Computed values

r2SCAN+rVV10 run on bare TiN(100), reaction Ru(C6H6)(chd) → Ru(chd)* + C6H6* (and then C6H6 leaves to the gas; Ru(C6H6)(chd) = (benzene)(1,3-cyclohexadiene)ruthenium), 1.16 nm² cell finished: Ru-C interatomic distance at the TS geometry (min. of 6 bonds broken in the reaction) = 2.53 angstrom, longest ruthenium–carbon distance in the transition state among the 6 such bonds broken in the reaction = 4.86 angstrom, lower bound on the magnitude of the imaginary vibrational frequency at the transition state = 72 cm-1, ZPE correction to the transition-state energy, relative to the separated reactants = -0.05 eV
r2SCAN+rVV10 run on Pt(111) (clean surface), reaction Ru(dmbd)(CO)3 → Ru(dmbd)(CO)2* + CO* (Ru(dmbd)(CO)3 = tricarbonyl(2,3-dimethylbutadiene)ruthenium), simulation cell cross-section 1.07 nm² (remark: its electronic state is in doubt) finished: Ru–C separation at the saddle point for the bond that breaks = 2.64 angstrom, lower bound on the magnitude of the imaginary vibrational frequency at the transition state = 151 cm-1, ZPE correction to the transition-state energy, relative to the separated reactants = -0.02 eV
r2SCAN+rVV10 run on clean (0001) surface of Ru, reaction Ru(dmbd)(CO)3 → Ru(dmbd)(CO)2* + CO* (dissociative adsorption; dmbd = 2,3-dimethylbutadiene), periodic surface cell, 1.01 nm² finished: transition-state interatomic distance of the Ru–C bond broken in the reaction = 2.84 angstrom, lower bound on the magnitude of the imaginary frequency at the transition state = 54 cm-1